Calculated properties

At the HSE06 level, a N vacancy adjacent to an In-on-Ga substitution in alpha-gallium nitride (ground-state structure at each charge state q) (remark: not checked against measurements) shows a change in formation energy at a hydrostatic volume change of -1.5% (charge +1, Fermi level at the valence band top) of 83 meV, a change in formation energy at a hydrostatic volume change of +1.5% (charge +1, Fermi level at the valence band top) of -91 meV, a change in formation energy at -2% biaxial strain in the (001) plane (charge +1, Fermi level at the valence band top) of 163 meV, a change in formation energy at +2% biaxial strain in the (001) plane (charge +1, Fermi level at the valence band top) of -94 meV, a change in formation energy at -1% strain under uniaxial stress along [100] in the most favourable orientation (charge +1, Fermi level at the valence band top) of 57 meV and a change in formation energy at +1% strain under uniaxial stress along [100] in the most favourable orientation (charge +1, Fermi level at the valence band top) of -24 meV.
At the HSE06 level, a B-on-Si substitution adjacent to an Al-on-Si substitution in alpha-quartz silica [#154] (ground-state structure at each charge state q) (remark: the supercell may bias an open shell's anisotropy; not checked against measurements) shows a change in formation energy at a hydrostatic volume change of -1.5% (charge -1, Fermi level at the valence band top) of -5 meV, a change in formation energy at a hydrostatic volume change of +1.5% (charge -1, Fermi level at the valence band top) of 0 meV, a change in formation energy at -2% biaxial strain in the (001) plane (charge -1, Fermi level at the valence band top) of -2 meV, a change in formation energy at +2% biaxial strain in the (001) plane (charge -1, Fermi level at the valence band top) of -31 meV, a change in formation energy at -1% strain under uniaxial stress along [100] in the most favourable orientation (charge -1, Fermi level at the valence band top) of -30 meV and a change in formation energy at +1% strain under uniaxial stress along [100] in the most favourable orientation (charge -1, Fermi level at the valence band top) of -48 meV.
At the HSE06 level, an Y-on-Al substitution adjacent to a Hf-on-Al substitution in alpha-alumina [#167] (ground-state structure at each charge state q) (remark: the supercell may bias an open shell's anisotropy; not checked against measurements) shows a change in formation energy at a hydrostatic volume change of -1.5% (charge 0) of 615 meV, a change in formation energy at a hydrostatic volume change of +1.5% (charge 0) of -596 meV, a change in formation energy at -2% biaxial strain in the (001) plane (charge 0) of 1624 meV, a change in formation energy at +2% biaxial strain in the (001) plane (charge 0) of -1540 meV, a change in formation energy at -1% strain under uniaxial stress along [100] in the most favourable orientation (charge 0) of 277 meV and a change in formation energy at +1% strain under uniaxial stress along [100] in the most favourable orientation (charge 0) of -277 meV.
According to HSE06, a S-on-As substitution in cubic aluminum arsenide (ground-state structure at each charge state q) (remark: not checked against measurements) has a change in formation energy at a hydrostatic volume change of -1.5% (charge +1, Fermi level at the valence band top) of -41 meV, a change in formation energy at a hydrostatic volume change of +1.5% (charge +1, Fermi level at the valence band top) of 39 meV, a change in formation energy at -2% biaxial strain in the (001) plane (charge +1, Fermi level at the valence band top) of 12 meV, a change in formation energy at +2% biaxial strain in the (001) plane (charge +1, Fermi level at the valence band top) of 177 meV, a change in formation energy at -1% strain under uniaxial stress along [110] (charge +1, Fermi level at the valence band top) of 47 meV and a change in formation energy at +1% strain under uniaxial stress along [110] (charge +1, Fermi level at the valence band top) of 44 meV.
At the HSE06 level, a Zn vacancy adjacent to a Te vacancy in sphalerite zinc telluride (ground-state structure at each charge state q) (remark: not checked against measurements) shows a change in formation energy at a hydrostatic volume change of -1.5% (charge 0) of 8 meV, a change in formation energy at a hydrostatic volume change of +1.5% (charge 0) of -24 meV, a change in formation energy at -2% biaxial strain in the (001) plane in the most favourable orientation (charge 0) of -23 meV, a change in formation energy at +2% biaxial strain in the (001) plane in the most favourable orientation (charge 0) of -59 meV, a change in formation energy at -1% strain under uniaxial stress along [110] in the most favourable orientation (charge 0) of -7 meV and a change in formation energy at +1% strain under uniaxial stress along [110] in the most favourable orientation (charge 0) of -18 meV.
At the HSE06 level, a Sr-on-Hf substitution adjacent to a Sr-on-Hf substitution in hafnium oxide [#29] (ground-state structure at each charge state q) (remark: not checked against measurements) shows a change in formation energy at a hydrostatic volume change of -1.5% (charge -2, Fermi level at the valence band top) of 623 meV, a change in formation energy at a hydrostatic volume change of +1.5% (charge -2, Fermi level at the valence band top) of -598 meV, a change in formation energy at -2% biaxial strain in the (001) plane (charge -2, Fermi level at the valence band top) of 940 meV, a change in formation energy at +2% biaxial strain in the (001) plane (charge -2, Fermi level at the valence band top) of -966 meV, a change in formation energy at -1% strain under uniaxial stress along [100] (charge -2, Fermi level at the valence band top) of 69 meV and a change in formation energy at +1% strain under uniaxial stress along [100] (charge -2, Fermi level at the valence band top) of -74 meV.
At the HSE06 level, an interstitial F atom adjacent to Al at a substitutional site in diamond-cubic germanium (ground-state structure at each charge state q) shows a change in formation energy at a hydrostatic volume change of -1.5% (charge -2, Fermi level at the valence band top) of 75 meV, a change in formation energy at a hydrostatic volume change of +1.5% (charge -2, Fermi level at the valence band top) of -75 meV, a change in formation energy at -2% biaxial strain in the (001) plane in the most favourable orientation (charge -2, Fermi level at the valence band top) of -73 meV, a change in formation energy at -1% strain under uniaxial stress along [110] in the most favourable orientation (charge -2, Fermi level at the valence band top) of -124 meV and a change in formation energy at +1% strain under uniaxial stress along [110] in the most favourable orientation (charge -2, Fermi level at the valence band top) of -140 meV.
According to HSE06, a Ga-on-Zr substitution adjacent to a C-on-O substitution in monoclinic zirconia (ground-state structure at each charge state q) (remark: not checked against measurements) has a change in formation energy at a hydrostatic volume change of -1.5% (charge +1, Fermi level at the valence band top) of 9 meV, a change in formation energy at a hydrostatic volume change of +1.5% (charge +1, Fermi level at the valence band top) of -36 meV, a change in formation energy at -2% biaxial strain in the (001) plane (charge +1, Fermi level at the valence band top) of 264 meV, a change in formation energy at +2% biaxial strain in the (001) plane (charge +1, Fermi level at the valence band top) of -338 meV, a change in formation energy at -1% strain under uniaxial stress along [100] (charge +1, Fermi level at the valence band top) of 97 meV and a change in formation energy at +1% strain under uniaxial stress along [100] (charge +1, Fermi level at the valence band top) of -107 meV.
According to HSE06, Pt at a substitutional site adjacent to As at a substitutional site in diamond cubic silicon (ground-state structure at each charge state q) has a change in formation energy at a hydrostatic volume change of -1.5% (charge +1, Fermi level at the valence band top) of 1 meV, a change in formation energy at a hydrostatic volume change of +1.5% (charge +1, Fermi level at the valence band top) of -1 meV, a change in formation energy at -2% biaxial strain in the (001) plane in the most favourable orientation (charge +1, Fermi level at the valence band top) of -3 meV, a change in formation energy at +2% biaxial strain in the (001) plane in the most favourable orientation (charge +1, Fermi level at the valence band top) of 96 meV, a change in formation energy at -1% strain under uniaxial stress along [110] in the most favourable orientation (charge +1, Fermi level at the valence band top) of 6 meV and a change in formation energy at +1% strain under uniaxial stress along [110] in the most favourable orientation (charge +1, Fermi level at the valence band top) of -37 meV.
According to HSE06, a N-on-O substitution adjacent to an Al-on-Mg substitution in B1 magnesium oxide (ground-state structure at each charge state q) (remark: not checked against measurements) has a change in formation energy at a hydrostatic volume change of -1.5% (charge 0) of -16 meV, a change in formation energy at a hydrostatic volume change of +1.5% (charge 0) of 16 meV, a change in formation energy at -2% biaxial strain in the (001) plane in the most favourable orientation (charge 0) of -46 meV, a change in formation energy at +2% biaxial strain in the (001) plane in the most favourable orientation (charge 0) of 8 meV, a change in formation energy at -1% strain under uniaxial stress along [110] in the most favourable orientation (charge 0) of -9 meV and a change in formation energy at +1% strain under uniaxial stress along [110] in the most favourable orientation (charge 0) of 4 meV.
At the HSE06 level, a Fe-on-Ga substitution adjacent to a C-on-O substitution in β-gallium oxide (ground-state structure at each charge state q) (remark: the supercell may bias an open shell's anisotropy; not checked against measurements) shows a change in formation energy at a hydrostatic volume change of -1.5% (charge +1, Fermi level at the valence band top) of 99 meV, a change in formation energy at a hydrostatic volume change of +1.5% (charge +1, Fermi level at the valence band top) of -101 meV, a change in formation energy at -2% biaxial strain in the (001) plane (charge +1, Fermi level at the valence band top) of 493 meV, a change in formation energy at +2% biaxial strain in the (001) plane (charge +1, Fermi level at the valence band top) of -408 meV, a change in formation energy at -1% strain under uniaxial stress along [100] (charge +1, Fermi level at the valence band top) of 104 meV and a change in formation energy at +1% strain under uniaxial stress along [100] (charge +1, Fermi level at the valence band top) of -100 meV.
According to HSE06, an In vacancy adjacent to a S-on-As substitution in CuAu-I ordered In₀.₅Ga₀.₅As (atomically ordered alloy, global-minimum geometry for each charge state q) (remark: the spin is unsure; not checked against measurements) has a change in formation energy at a hydrostatic volume change of -1.5% (charge 0) of -142 meV, a change in formation energy at a hydrostatic volume change of +1.5% (charge 0) of 118 meV, a change in formation energy at -2% biaxial strain in the (001) plane (charge 0) of -384 meV, a change in formation energy at +2% biaxial strain in the (001) plane (charge 0) of 259 meV, a change in formation energy at -1% strain under uniaxial stress along [100] of the tetragonal cell in the most favourable orientation (charge 0) of -119 meV and a change in formation energy at +1% strain under uniaxial stress along [100] of the tetragonal cell in the most favourable orientation (charge 0) of 39 meV.